First-principles data

1. MgCd5S2Te4 in P3m1: B1WC calculated band gap Eg 1.1 eV
2. HfTiGe2O8 in Cmmm: DFT-r2SCAN mean atomic volume 10 Å³/atom
3. NiSiGe in F-43m: PET-OMat-S (machine-learned potential) arithmetic mean of the Voigt and Reuss shear moduli 29.97 GPa, polycrystalline Young's modulus (Hill) 83.54 GPa, elastic stiffness c11 174.6 GPa, elastic stiffness c12 109.5 GPa, elastic stiffness c44 28.33 GPa, isotropic Poisson ratio (VRH) 0.394
4. Pb2Ge2STe3 in R3m, +1.2% biaxial strain in the (0001) plane: PET-OMat-S (machine-learned potential) min. optical phonon freq. at Γ (imag. as negative) 18.41 cm⁻¹
5. WMoO6 in R3m: N12 bulk elastic modulus 137 GPa
6. massicot (PbO), +1% biaxial strain parallel to (100): DFT (LDA) min. optical phonon freq. at Γ (imag. as negative) 30.19 cm⁻¹
7. Y2ZrO3 in I4/mmm: DFT-PBEsol E_form -2.8 eV per atom
8. Al3BP3As in Pmm2, +1% (001) biaxial strain, out-of-plane dimension fixed: WC calculated direct gap Eg,dir 0.721 eV
9. rutile-type IrO2, +1.12% shear, axes [100] and [001]: SCAN+rVV10 average DOS within approximately ±0.2 eV of the Fermi level 0.470 states/eV per atom, total energy per atom referenced to zero strain 0.350 meV atom⁻¹, σ_shear 1.350 GPa
10. Hf2GeN4 in I-42d: DFT-HSE06 calculated direct gap Eg,dir 2.733 eV
11. RbY2InS4 in P-6m2: DFT (LDA) mean atomic volume 24 Å³/atom
12. In3Al2GaSb6 in P31m, +0.75% biaxial strain parallel to (0001): DFT-HSE06 calculated direct gap Eg,dir 0.708 eV, total energy per atom referenced to zero strain 1.226 meV atom⁻¹, average in-plane stress (σxx + σyy)/2 (tensile > 0) 0.809 GPa
13. Ta2NiIrPt2Zn2 in C222: DFT-r2SCAN average DOS within approximately ±0.2 eV of the Fermi level 0.591 states/eV per atom
14. SiH3I in Pmn21, at p = 1.5 GPa: r2SCAN+D3(BJ) (remark: without LO-TO splitting) highest phonon wavenumber at q = 0 (without LO–TO splitting) 2280 cm⁻¹
15. Rb2AuF in R-3m: SevenNet-0+D3(BJ) (machine-learned potential) min. optical phonon freq. at Γ (imag. as negative) 58.51 cm⁻¹
16. WPd3 in I4/mmm: WC average DOS within approximately ±0.2 eV of the Fermi level 0.666 states/eV per atom, mean Fermi velocity ⟨vF⟩ 3.844 10⁵ m/s